* α-quartz SiO2(0001) with 9.7 geminal OH groups per nm², etch step (*O)2Si(OH)2 + HF(g) + NH3(g) → (*O)SiF(OH)2 + *OH + NH3(g) (HF breaking the Si-O back bond, with NH3 as the proton's relay), 1.44 nm² cell: HSE06-D3(BJ)//r2SCAN+rVV10 (remark: not checked against measurements; a proton is already shared or passed in the adsorbed state) total binding energy of the two co-adsorbed molecules before reaction (negative if bound) -1.33 eV
* β-Si3N4(0001) surface with 6.0 OH groups and 6.0 NH groups per nm², etch step (*N)SiF3 + HF(g) + H2O(g) → *NH + H2O(g) + SiF4(g) (HF breaking the last Si-N back bond, with H2O as the proton's relay; once the site has reacted with 2 HF), 1.50 nm² cell: rev-vdW-DF2//r2SCAN+rVV10 (remark: not checked against measurements; the adsorbed state has already changed a bond; the reference surface relaxed to a lower form; the surface is metastable, as it has a lower form) total binding energy of the two coadsorbed reactants relative to the free molecules and surface (negative if bound) -1.20 eV
* amorphous Si2N2O with surface concentrations [NH2] = 1.7 nm⁻², [OH] = 3.4 nm⁻² and [NH] = 3.4 nm⁻², etch step (*NH)2(*O)SiF + HF(g) + H2O(g) → (*NH)(*O)SiF2 + *NH2 + H2O(g) (HF breaking the Si-N back bond, with H2O as the proton's relay), at the Si that starts bonded to F at 1.59, O at 1.64, N at 1.69 and N at 1.71 Å, whose 1.71 Å bond breaks, 1.18 nm² cell: RPBE//r2SCAN+rVV10 (remark: not checked against measurements; a proton is already shared or passed in the adsorbed state; one patch of a glass that a learned potential made; one site of one small amorphous model; the surface is metastable, as it has a lower form) total binding energy of the two coadsorbed reactants relative to the free molecules and surface (negative if bound) -0.78 eV
* Si0.5Ge0.5(100)-(2×1), with one H on each dimer atom, etch step (*Ge)(*Si)GeF2 + HF(g) + H2O(g) → (*Ge)GeF3 + *SiH + H2O(g) (HF breaking the Ge-Si back bond, with H2O as the proton's relay; once the site has reacted with 1 HF), at the Ge that starts bonded to F at 1.75, F at 1.77, Si at 2.39 and Ge at 2.43 Å, whose 2.39 Å bond breaks, 1.22 nm² cell: rev-vdW-DF2//r2SCAN+rVV10 (remark: not checked against measurements; one random arrangement of the alloy) total binding energy of the two coadsorbed reactants relative to the free molecules and surface (negative if bound) -0.96 eV, overall reaction energy (isolated reactants to isolated products) -0.22 eV, reaction energy before product desorption (relative to isolated reactants) -0.43 eV, desorption energy E_des of the volatile product 0.21 eV
* rutile TiO2(110) after chlorination to a terminal Cl density of 2.6/nm² and a bridging Cl density of 2.6/nm², etch step *TiCl2 + *O + HF(g) + H2O(g) → *TiCl2-F + *O-H + H2O(g), where F is shared with Ti (HF splitting its H-F bond over TiCl2 and O, with H2O as the proton's relay), at a site where one Ti atom starts bonded to O at 1.83, O at 1.84, O at 1.96, O at 2.01, Cl at 2.47, Cl at 2.50 Å, 1.15 nm² cell: rev-vdW-DF2//r2SCAN+rVV10 (remark: not checked against measurements; includes the strain of a crowded layer; sensitive to the slab's thickness) total binding energy of the two co-adsorbed molecules before reaction (negative if bound) -1.93 eV
* 4H-SiC(0001) with a monolayer of H (one on each outermost Si atom), etch step (*C)SiF3 + HF(g) + H2O(g) → *CH + H2O(g) + SiF4(g) (HF breaking the last Si-C back bond, with H2O as the proton's relay; once the site has reacted with 2 HF), 0.98 nm² cell: HSE06-D3(BJ)//r2SCAN+rVV10 (remark: not checked against measurements; on the hexagonally stacked one of this polytype's two terraces) total binding energy of the two coadsorbed reactants relative to the free molecules and surface (negative if bound) -0.71 eV
* Ge(100)-(2×1), with one H on each dimer atom, etch step (*Ge)2(*GeH)Ge(OH) + H2O(g) + NH3(g) → (*Ge)(*GeH)Ge(OH)2 + *GeH + NH3(g) (H2O breaking the Ge-Ge back bond, with NH3 as the proton's relay), 1.28 nm² cell: r2SCAN+rVV10 (remark: not checked against measurements) total binding energy of the two coadsorbed reactants relative to the free molecules and surface (negative if bound) -1.09 eV, overall reaction energy (isolated reactants to isolated products) 0.36 eV, reaction energy before product desorption (relative to isolated reactants) -0.05 eV, desorption energy E_des of the volatile product 0.41 eV
* monoclinic ZrO2(001) carrying 7.5 bridging OH groups per nm², etch step *Zr + *OH + HF(g) + HF(g) → *Zr-F + HF(g) + H2O(g) (HF turning OH into H2O, with a second HF as the proton's relay), 1.07 nm² cell: r2SCAN+rVV10 (remark: not checked against measurements) total binding energy of the two coadsorbed reactants relative to the free molecules and surface (negative if bound) -1.45 eV, overall reaction energy (isolated reactants to isolated products) 0.18 eV, energy of reaction for the most favourable site examined, with reactants and products at infinite separation -0.49 eV, reaction energy before product desorption (relative to isolated reactants) -1.86 eV